1. c-BAs: PBEsol hole effective mass (harmonic mean over directions) 0.229 m_e
2. CdCuO2 (P4/mmm): PBE Debye temperature from elastic wave velocities 374.2 K
3. monoclinic Al2 In1 N4 Sc1 (P2/m): r²SCAN (remark: doubtful) hole effective mass (harmonic mean over directions) 0.576 m_e
4. orthorhombic Ni2 O5 Sr3 (Immm), biaxial ε<sub>∥</sub> = -1.2%, (100) plane: rigid-ion Morse (force field) (remark: doubtful: it relaxed to a cell whose proportions differ from the given one's by over 8%) strain-induced change in total energy 3.919 meV per atom, average of the two in-plane principal stresses (tension taken as positive) -3.682 GPa
5. LiCu3In2 (P63/mmc): PBEsol D(E) averaged from about 0.4 eV below to about 0.4 eV above E<sub>F</sub> 0.373 states/eV per atom
6. rocksalt CaTe, -2% uniaxial strain parallel to [001]: r²SCAN lowest optical phonon frequency at Γ (imaginary shown as negative) 154.7 cm-1
7. Cs2Sn2Cl3Br3 (P4mm), -0.8% biaxial strain in the (110) plane: PBEsol out-of-plane strain normal to (110) 0.751 %
8. trigonal C4 Pb1 Si3 (P3m1): PBE enthalpy of formation 0.4 eV atom⁻¹
9. layered α-LiAlO<sub>2</sub>: MACE-MPA-0 (machine-learned potential) lowest optical phonon frequency at Γ (imaginary shown as negative) 247.8 cm-1
10. ScNiAl (Amm2): PBE total magnetic moment per atom 0.0 μ_B/atom
11. W4S3Se5 (Cm), +3% uniaxial strain along [010]: PBE0@PBE calculated lowest direct band-gap energy E<sub>dir</sub> 2.462 eV
12. Pt3Cu2Hg3 (P4mm), +1% biaxial strain in the (001) plane: PBEsol average volume per atom 16 Å3/atom
13. rhombohedral Co3 Pt1 S2 Sn1 (R-3m), +1.6% uniaxial strain parallel to [0001]: PBEsol average volume per atom 15 Å3/atom
14. PbCdS2 (R-3m), on the lattice of PbCdSe2: PBE hole effective mass (harmonic mean over directions) 0.585 m_e
15. orthorhombic Hf3 N8 Pb3 (Imm2), lattice parameters set to Zr<sub>3</sub>Hf<sub>3</sub>N<sub>8</sub> values: PBE average nearest-neighbor distance ⟨d<sub>NN</sub>⟩ 2.121 Å, average Pb-site bond length (first coordination sphere) 2.231 Å
16. Ti3VO8 (Cm): PBEsol average volume per atom 12 Å3/atom